First-principles data

Formula; Symmetry; Case; Method; Remark; Result; experiment
PtAu5Ag4; P4/mmm; -; N12; doubtful: it includes the strain energy of another functional's geometry; heat of formation 0.0 eV atom⁻¹; -
LaNi2Al5; Immm; (010) surface, 7.0 Å film; SG4; doubtful: it includes the strain energy of another functional's geometry; γ_surf 1.8 J m-2; -
orthorhombic GaSc₂YO; Cmcm; -; MACE-MPA-0 (machine-learned potential); -; heat of formation -1.5 eV atom⁻¹; -
tetragonal PtCo₃(100) surface; I4/mmm; 7.2 Å film; HSEsol; doubtful: the cells may be in different spin or electronic states, so their differences needn't come from the stated change; "near-Fermi-level density of states (DOS, window half-width ≈ 0.2 eV) 0.236 states/eV per atom; spin polarisation near the Fermi level -29.93 %; maximum atom-resolved spin moment 2.271 μB"; -
tetragonal In₂CuAu₆; P4₂/mnm; -; r²SCAN; -; "unit-cell parameter a 8.885 Å; lattice parameter c 4.023 Å; mass per unit volume 15.42 g/cm^3; average nearest-neighbour interatomic distance 2.832 Å; separation of the closest pair of atoms 2.744 Å"; -
rhombohedral ordered In₀.₂₅Al₀.₇₅P₀.₅Sb₀.₅(112̄0) surface; R3m; 10.5 Å film; PBEsol+D3; -; E_vac − E_VBM 4.9 eV; -
tetragonal CuRhScSi₂; I4̄m2; -; SCAN+rVV10; -; near-Fermi-level density of states (DOS, window half-width ≈ 0.4 eV) 0.545 states/eV per atom; -
Pb4SSe2Te; R3m; Sb substituting for Pb (next to 3 Se and 3 Te), 1 in 16; r²SCAN; -; energy of substitution 1.7 eV; -
tetragonal Pd₇ScAs₂(100) surface; I4/mmm; 6.0 Å film; HSE06; -; near-Fermi-level density of states (DOS, window half-width ≈ 0.2 eV) 0.262 states/eV per atom; -
monoclinic FeCrNa₆Si₂C₂O₁₄; Pm; -; PBEsol+U; not the ground state; maximum atom-resolved spin moment 4.163 μB; -
rhombohedral SnAu₅; R32; Rh at the Sn position, 25% Rh; vdW-DF3-opt1; -; near-Fermi-level density of states (DOS, window half-width ≈ 0.4 eV) 0.381 states/eV per atom; -
trigonal Zr₂N₂Te; P3̄m1; -; r²SCAN+SOC; -; near-Fermi-level density of states (DOS, window half-width ≈ 0.4 eV) 0.110 states/eV per atom; -
TaNb5C6; P-3m1; P substituting for C (site 3 of 3), 1 in 24; r²SCAN+SOC; doubtful: it includes the strain energy of another functional's geometry; energy of substitution 1.3 eV; -
Sr2Pt6BP; R-3m; neutral P interstitial, 30-atom cell, from the pure elements; LDA; doubtful: it includes the strain energy of another functional's geometry; ΔEf 0.0 eV; -
thortveitite-type Sc2Ge2O7; C2/m; Ti substituting for Ge, 1 in 6; PBEsol; -; "unit-cell parameter a 6.474 Å; unit-cell parameter b 8.735 Å; lattice parameter c 4.968 Å; doped-site bond distance d_avg, averaged over the 4 nearest neighbours 1.819 Å; per-atom volume change ΔV/V0 0.570 %"; -
trigonal Ta₄Ba₅O₁₅; P3̄m1; Gd at the Ba position (site 1 of 3), 1 in 5; HISS; doubtful: the cell isn't fully relaxed; "calculated largest Eg near the Fermi energy 4.980 eV; calculated ε(lowest unoccupied) − ε(highest occupied) 0.000 eV; total spin moment ms of the cell 7 μB; maximum atom-resolved spin moment 6.980 μB"; undoped Ta4Ba5O15 (layered perovskite type, P-3m1): band gap 3.9 eV (powder)
tetragonal OsCs₂O₂F₄; I4/mmm; N at the O position, 1 in 8; HSE06; doubtful: the result may have an error that comes from the set-up or the analysis; maximum atom-resolved spin moment 0.461 μB; -
orthorhombic SnAg₂Se₃; Imm2; -; PBEsol; -; V/N 27 Å3/atom; -
monoclinic Al₂Ga₆NP₇; Pm; neutral Al-on-P antisite defect (site 3 of 7), 32-atom cell, from the pure elements; SevenNet-l3i5 (machine-learned potential); -; ΔEf 2.2 eV; -
α-PbO; P4/nmm; Ti at the Pb position, 1 in 16; r²SCAN+rVV10; -; "unit-cell parameter a 3.970 Å; lattice parameter c 4.948 Å; doped-site bond distance d_avg, averaged over the 4 nearest neighbours 1.939 Å; per-atom volume change ΔV/V0 -1.683 %"; -
tetragonal VAg₂KO₄(100) surface; I4̄2m; 11.6 Å film; PBEsol; -; E_vac − E_VBM 5.1 eV; -
tetragonal NiPdPtCo; I4̄m2; -; PBEsol+SOC; -; "near-Fermi-level density of states (DOS, window half-width ≈ 0.2 eV) 1.271 states/eV per atom; maximum atom-resolved spin moment 1.877 μB; largest single-atom μ_orb (magnitude) 0.102 μB"; -
orthorhombic ordered In₀.₅Ga₀.₅Se; Pmm2; atomically thin sheet, 2 layers; rVV10; -; E_vac − E_VBM 5.6 eV; -
monoclinic Cr₂Y₂C₃; C2/m; P at the C position (3-fold site), 1 in 12; r²SCAN; -; near-Fermi-level density of states (DOS, window half-width ≈ 0.4 eV) 0.589 states/eV per atom; -
orthorhombic AlAgSTe; I2₁2₁2₁; Se at the Te position, 1 in 8; HSE06; doubtful: it includes the strain energy of another functional's geometry; energy of substitution -0.6 eV; -
rhombohedral CdBeMg₂S₄; R3m; In at the Cd position (site 1 of 2), 1 in 6; optB86b-vdW; doubtful: the moment doesn't fit the electron count, so bands are partly filled on this k-mesh; "total spin moment ms of the cell 0.778 μB; maximum atom-resolved spin moment 0.204 μB"; -
rhombohedral Ag₂CaLi₂As₂(112̄0) surface; R3̄m; 11.0 Å film; r²SCAN; -; γ_surf 0.8 J m-2; -
MgFeIr2; Fm-3m; (110) surface, 4.3 Å film; HSE06; -; "near-Fermi-level density of states (DOS, window half-width ≈ 0.2 eV) 0.515 states/eV per atom; spin polarisation near the Fermi level -0.22 %; maximum atom-resolved spin moment 3.489 μB"; -
tetragonal CrCu₄Se₄; I4̄2m; neutral Cu-on-Se antisite defect, 36-atom cell, from the pure elements; PBEsol; -; ΔEf 3.1 eV; -
tetragonal Ga₂WHf₂(100) surface; P4/mbm; 13.8 Å film; PBEsol; -; calculated E_gap 0.0 eV; -
rhombohedral Al₂ScYN₄(112̄0) surface; R3m; 6.2 Å film; vdW-DF3-opt1; doubtful: it includes the strain energy of another functional's geometry; γ_surf 2.3 J m-2; -
cubic RhKRb₂F₆(110) surface; Fm3̄m; 12.6 Å film; HSE06; -; electron affinity (EA) 1.6 eV; -